Relaxed structures from a DFT study of the etch step (*N)2SiF2 + HF(g) + HF(g) → (*N)SiF3 + *NH + HF(g) (HF breaking the Si-N back bond, with a second HF as the proton's relay; once the site has reacted with 1 HF; the site also has a dative bond to *NH2) on β-Si3N4(0001) with 6.0 F and 6.0 NH per nm²

They can include metastable forms, forms that only their symmetry keeps from distorting, and reference structures, such as a clean host or a free molecule. Many lattices were held, and may come from another functional. Learned potentials proposed many of the starting structures, and made any amorphous part.

A slab (12 F, 30 H, 60 N and 45 Si atoms), relaxed in r2SCAN+rVV10 with the first 60 atoms held:
147
Lattice="13.1581 0 0 -6.5791 11.3953 0 0 0 27.5" pbc="T T F"
H 10.907 0.976 6
H 6.859 1.361 6
H 1.971 1.461 6
H 4.328 4.775 6
H 0.28 5.159 6
H 8.55 5.26 6
H -2.251 8.573 6
H 6.859 8.958 6
H 1.971 9.058 6
H 4.546 1.866 6.36
H -0.657 2.727 6.36
H 9.269 3.005 6.359
H -2.033 5.664 6.36
H 5.922 6.525 6.36
H 2.689 6.803 6.359
H 4.546 9.463 6.36
H -0.657 10.323 6.36
H -3.89 10.602 6.359
N 8.772 0 7.197
Si 10.487 0.212 7.197
Si 7.731 1.379 7.197
Si 1.52 2.207 7.197
N -0.203 2.392 7.197
N 4.609 2.426 7.197
N 8.752 2.779 7.197
N 2.193 3.798 7.197
Si 3.908 4.011 7.197
Si 1.152 5.177 7.197
Si 8.099 6.006 7.197
N -1.97 6.225 7.197
N 6.376 6.191 7.197
N 2.173 6.577 7.197
N -4.386 7.597 7.197
Si -2.672 7.809 7.197
Si 7.731 8.975 7.197
Si 1.52 9.804 7.197
N -0.203 9.989 7.197
N 4.609 10.023 7.197
N -4.406 10.375 7.197
N 4.386 0 8.649
N 10.985 1.02 8.649
N 1.97 1.372 8.649
N 6.783 1.406 8.649
Si 5.059 1.591 8.649
Si -1.152 2.42 8.649
Si 9.251 3.586 8.649
N -2.193 3.799 8.649
N 4.406 4.818 8.649
N 0.203 5.205 8.649
N 8.549 5.171 8.649
Si -1.52 5.389 8.649
Si 5.427 6.218 8.649
Si 2.672 7.384 8.649
N 4.386 7.597 8.649
N -2.173 8.617 8.649
N 1.97 8.969 8.649
N 6.782 9.003 8.649
Si 5.059 9.188 8.649
Si -1.152 10.017 8.649
Si -3.908 11.183 8.649
Si 10.49 0.188 10.081
Si 7.745 1.374 10.085
Si 1.515 2.189 10.138
N -0.219 2.395 10.089
N 4.626 2.422 10.1
N 8.762 2.787 10.101
N 2.195 3.782 10.108
Si 3.907 4.002 10.088
Si 1.166 5.166 10.088
Si 8.089 6.015 10.089
N -1.943 6.222 10.106
N 6.363 6.189 10.099
N 2.165 6.588 10.103
N -4.382 7.599 10.1
Si -2.668 7.806 10.094
Si 7.743 8.989 10.091
Si 1.504 9.8 10.095
N -0.221 9.986 10.104
N 4.627 10.01 10.105
N -4.404 10.401 10.112
N 2.2 11.386 10.099
N 10.957 1.022 11.528
N 6.806 1.342 11.521
Si -1.213 2.423 11.483
N 4.346 4.862 11.512
N 0.224 5.108 11.542
N 8.571 5.195 11.529
N -2.212 8.637 11.534
N 1.986 8.987 11.539
N 6.792 8.953 11.528
N 1.919 1.384 11.614
Si 5.096 1.607 11.566
Si 9.227 3.603 11.567
Si -1.489 5.4 11.569
Si 5.416 6.214 11.562
Si 2.662 7.393 11.57
Si 5.08 9.182 11.575
Si -1.172 10.023 11.57
Si -3.927 11.212 11.598
N 4.381 0.023 11.669
N -2.2 3.813 11.664
N 4.38 7.6 11.668
N -0.195 2.34 12.948
N 4.783 2.607 12.915
N 8.693 2.729 12.936
N 6.437 6.148 12.936
N -1.94 6.309 12.942
N 2.104 6.527 12.946
N -0.153 9.956 12.944
N 4.631 10.105 12.941
Si 10.439 0.207 12.968
Si 7.723 1.34 12.973
Si 3.921 4.053 12.966
Si 1.189 5.112 12.973
Si 8.121 6.005 12.978
Si -2.69 7.83 12.976
Si 7.724 8.914 12.974
Si 1.529 9.799 12.986
N -4.484 10.309 12.952
N 8.782 7.575 13.126
N 2.185 11.381 13.131
Si 1.695 2.13 13.244
N 2.231 3.764 13.156
H -0.538 1.523 13.462
H -0.48 3.085 13.591
H 4.799 2.083 13.782
H 9.087 3.045 13.815
H -1.893 5.803 13.819
H 5.969 6.389 13.803
H 2.554 6.809 13.811
H 4.701 9.642 13.846
H -0.618 10.198 13.813
H -4.003 10.549 13.812
F 2.88 1.208 13.908
F 10.949 1.086 14.209
F 4.34 4.933 14.23
F 0.171 5.016 14.21
F 8.625 5.172 14.241
F 6.75 8.857 14.23
F 6.776 1.313 14.253
F -2.235 8.669 14.252
F 2.023 8.972 14.251
F 1.042 2.036 14.852
H 0.81 0.715 15.602
F 4.844 10.14 15.84
H 5.703 10.524 15.902
F -5.951 11.235 15.944

A slab (12 F, 30 H, 60 N and 45 Si atoms), relaxed in r2SCAN+rVV10 with the first 60 atoms held:
147
Lattice="13.1581 0 0 -6.5791 11.3953 0 0 0 27.5" pbc="T T F"
H 10.907 0.976 6
H 6.859 1.361 6
H 1.971 1.461 6
H 4.328 4.775 6
H 0.28 5.159 6
H 8.55 5.26 6
H -2.251 8.573 6
H 6.859 8.958 6
H 1.971 9.058 6
H 4.546 1.866 6.36
H -0.657 2.727 6.36
H 9.269 3.005 6.359
H -2.033 5.664 6.36
H 5.922 6.525 6.36
H 2.689 6.803 6.359
H 4.546 9.463 6.36
H -0.657 10.323 6.36
H -3.89 10.602 6.359
N 8.772 0 7.197
Si 10.487 0.212 7.197
Si 7.731 1.379 7.197
Si 1.52 2.207 7.197
N -0.203 2.392 7.197
N 4.609 2.426 7.197
N 8.752 2.779 7.197
N 2.193 3.798 7.197
Si 3.908 4.011 7.197
Si 1.152 5.177 7.197
Si 8.099 6.006 7.197
N -1.97 6.225 7.197
N 6.376 6.191 7.197
N 2.173 6.577 7.197
N -4.386 7.597 7.197
Si -2.672 7.809 7.197
Si 7.731 8.975 7.197
Si 1.52 9.804 7.197
N -0.203 9.989 7.197
N 4.609 10.023 7.197
N -4.406 10.375 7.197
N 4.386 0 8.649
N 10.985 1.02 8.649
N 1.97 1.372 8.649
N 6.783 1.406 8.649
Si 5.059 1.591 8.649
Si -1.152 2.42 8.649
Si 9.251 3.586 8.649
N -2.193 3.799 8.649
N 4.406 4.818 8.649
N 0.203 5.205 8.649
N 8.549 5.171 8.649
Si -1.52 5.389 8.649
Si 5.427 6.218 8.649
Si 2.672 7.384 8.649
N 4.386 7.597 8.649
N -2.173 8.617 8.649
N 1.97 8.969 8.649
N 6.782 9.003 8.649
Si 5.059 9.188 8.649
Si -1.152 10.017 8.649
Si -3.908 11.183 8.649
Si 10.487 0.189 10.08
Si 7.743 1.379 10.088
Si 1.515 2.19 10.138
N -0.218 2.391 10.09
N 4.625 2.419 10.102
N 8.762 2.787 10.101
N 2.194 3.783 10.105
Si 3.906 4 10.087
Si 1.164 5.166 10.09
Si 8.091 6.013 10.091
N -1.943 6.22 10.105
N 6.365 6.192 10.097
N 2.163 6.589 10.101
N -4.381 7.599 10.102
Si -2.665 7.803 10.096
Si 7.747 8.99 10.091
Si 1.501 9.804 10.093
N -0.224 9.986 10.107
N 4.624 10.011 10.101
N -4.405 10.404 10.114
N 2.198 11.388 10.1
N 10.966 1.009 11.534
N 6.809 1.355 11.53
Si -1.21 2.416 11.486
N 4.352 4.858 11.509
N 0.222 5.118 11.547
N 8.564 5.19 11.534
N -2.205 8.622 11.543
N 1.983 8.991 11.537
N 6.792 8.956 11.528
N 1.915 1.393 11.62
Si 5.095 1.605 11.57
Si 9.233 3.602 11.569
N -2.196 3.805 11.642
Si -1.494 5.394 11.571
Si 5.414 6.215 11.554
Si 2.661 7.4 11.562
Si 5.082 9.176 11.559
Si -1.178 10.016 11.574
Si -3.933 11.221 11.601
N 4.379 0.021 11.674
N 4.379 7.601 11.655
N 4.766 2.597 12.921
N 8.723 2.725 12.945
N 6.427 6.162 12.928
N 2.114 6.542 12.94
N -0.158 9.953 12.95
N 4.615 10.084 12.932
Si 10.436 0.195 12.964
Si 7.732 1.354 12.98
N -0.204 2.333 12.965
Si 3.921 4.053 12.961
Si 1.192 5.133 12.975
Si 8.109 6.002 12.983
N -1.963 6.28 12.952
Si -2.691 7.809 12.984
Si 7.724 8.914 12.975
Si 1.523 9.802 12.982
N -4.483 10.307 12.95
N 2.232 3.782 13.138
N 8.774 7.572 13.133
N 2.182 11.382 13.133
Si 1.679 2.16 13.252
H -0.536 1.508 13.476
H -0.548 3.075 13.589
H 4.763 2.068 13.786
H 9.202 3 13.8
H -2.019 5.708 13.793
H 5.954 6.366 13.801
H 2.559 6.825 13.805
H 4.642 9.559 13.799
H -0.622 10.202 13.816
H -3.993 10.546 13.805
F 2.826 1.207 13.925
F 10.97 1.002 14.242
F 4.343 4.928 14.23
F 0.221 5.067 14.24
F 6.746 8.886 14.238
F 6.782 1.318 14.259
F 8.568 5.175 14.259
F -2.241 8.659 14.257
F 2.034 8.984 14.252
F -2.171 3.825 14.806
F 1.068 2.161 14.89
H -1.603 3.617 15.55
H 0.186 2.789 15.934
F -0.493 3.163 16.502
